First-principles data

Ba₂SiVS₆ (P3̄m1)
functional: PBE
density of states within about 0.2 eV of the Fermi level: 0.398 states/eV per atom

CuNiSn₂ (P3̄m1), with the lattice vectors of AgNiSn₂
functional: PBE
density of states within about 0.2 eV of the Fermi level: 0.449 states/eV per atom
mean Fermi velocity: 7.788 10⁵ m/s

RuSi₂ (Fm3̄m)
functional: PBE
density of states within about 0.2 eV of the Fermi level: 0.772 states/eV per atom
mean Fermi velocity: 5.416 10⁵ m/s

InGaSe2Te (R3m)
functional: optB88-vdW
density of states within about 0.2 eV of the Fermi level: 0.246 states/eV per atom

MoP₂ (Cmc2₁), under +3% shear between [100] and [010]
functional: LDA
density of states within about 0.2 eV of the Fermi level: 0.164 states/eV per atom
energy relative to the unstrained cell: 5.254 meV/atom
shear stress: 3.935 GPa

Pt₃SSe₅ (P3m1), under biaxial strain of -1% in the (0001) plane
functional: PBE+D3(BJ)
density of states within about 0.2 eV of the Fermi level: 0.224 states/eV per atom
energy relative to the unstrained cell: 2.370 meV/atom
mean in-plane stress, positive in tension: -1.949 GPa

PtPd₃GeSi₃ (Pm)
functional: PBEsol
density of states within about 0.2 eV of the Fermi level: 0.277 states/eV per atom

WMo (Cmmm)
functional: revPBE
density of states within about 0.2 eV of the Fermi level: 0.536 states/eV per atom

Ti₂ZrMoC₄ (C2/m), ε_biax = -1.5% in the (001) plane, all other strains zero
functional: r2SCAN
density of states within about 0.2 eV of the Fermi level: 0.319 states/eV per atom
energy relative to the unstrained cell: 10.96 meV/atom
mean in-plane stress, positive in tension: -10.98 GPa

FeMnCdPb (P4mm), at 6 GPa
functional: SCAN
density of states within about 0.2 eV of the Fermi level: 0.562 states/eV per atom
mean Fermi velocity: 3.698 10⁵ m/s
spin polarisation near the Fermi level: -51.95 %
largest spin moment on one atom: 3.823 μB

RuTl2 (I41/amd)
functional: PBE
density of states within about 0.2 eV of the Fermi level: 0.668 states/eV per atom

PtZnGa₂ (P3̄m1)
functional: PBE
density of states within about 0.2 eV of the Fermi level: 0.460 states/eV per atom
mean Fermi velocity: 8.267 10⁵ m/s
elastic constant C11: 78.31 GPa
elastic constant C12: 79.93 GPa
elastic constant C13: 67.04 GPa
elastic constant C33: 172.6 GPa

HfNbS4, sheet, +2% biaxial strain in its plane
functional: r2SCAN
density of states within about 0.2 eV of the Fermi level: 0.435 states/eV per atom

YCoGa₅ (P4/mmm), at 1.5 GPa
functional: BLYP
density of states within about 0.2 eV of the Fermi level: 0.304 states/eV per atom

TaWS2Se2, sheet
functional: PBE
density of states within about 0.2 eV of the Fermi level: 0.477 states/eV per atom

HfTi₃Si₂Ge₂ (Pm), ε_biax = -2.25% in the (001) plane, all other strains zero
functional: r2SCAN
density of states within about 0.2 eV of the Fermi level: 0.275 states/eV per atom
energy relative to the unstrained cell: 19.41 meV/atom
mean in-plane stress, positive in tension: -8.880 GPa